First-principles data

RPBE on r2SCAN geometries run on Si(100)-(2×1), with one Cl on each dimer atom, one impact of a neutral 5 eV Cl atom, incident along the normal, aimed at a point 0.1 Å from the highest Si atom, on a line that passes 0.75 Å from Cl 1.9 Å above the top and 0.10 Å from Si at the top, slab at 0 K, at the moment of the greatest force on the projectile (remark: not checked against measurements; one trajectory, not a mean) finished: potential energy (relative to the slab at rest and the projectile far away) = 2.40 eV
PBEsol on r2SCAN geometries run on clean (111)-oriented platinum surface, one impact of a neutral 6.8 eV Xe atom, incident at 30° from the normal, on a line that passes 2.00 Å from Pt at the top and 1.15 Å from Pt at the top, slab at 0 K, at the moment of the greatest force on the projectile (remark: not checked against measurements; one trajectory, not a mean) finished: potential energy (relative to the slab at rest and the projectile far away) = 2.91 eV
r2SCAN meta-GGA run on clean (100)-oriented tungsten surface, one impact of a neutral 8 eV He atom, incident along the normal, on a line that passes 0.90 Å from W at the top and 1.31 Å from W 1.5 Å below the top, slab at 0 K, at the moment of the greatest force on the projectile (remark: not checked against measurements; one trajectory, not a mean) finished: potential energy (relative to the slab at rest and the projectile far away) = 5.79 eV